r²SCAN gives Cu6Cd3Sb4Se12 [R3] a bulk modulus K of 50 GPa.